DFT results

| compound | symmetry | theory | volume [Å³ per atom] |
|---|---|---|---|
| ReGeAs | C2/m | r2SCAN meta-GGA | 16.2 |